{"formula": "Pb4SnSe5", "sg": "C2/m", "case": "neutral Sn-on-Pb antisite (site 1 of 2), 30-atom cell, from the pure elements", "xc": "DFT-PBEsol", "formation energy [eV]": 0.19}